DFT results

According to r2SCAN on HSE06 geometries, the (H_{i}–Y_{Zr}) defect complex in baddeleyite (ZrO2) (charge +1, spin 1/2, about C1 symmetry, nucleus: O with 2 Zr at 2.08 to 2.13 Å, 1 O at 2.31 Å and 1 Y at 2.47 Å, with the most spin) (remark: a lower, rearranged state exists; in a test radical the isotropic part was over 25% off the all-electron value) has an isotropic ¹⁷O hyperfine coupling a of -77.8 MHz and an axial ¹⁷O hyperfine coupling b (A∥ = a + 2b) of -75.5 MHz.